First-principles data

With DFT (PBEsol), we obtain for LiRu<sub>7</sub>Rh<sub>4</sub> (P3m1) a net magnetic moment of 0.00 μB per atom.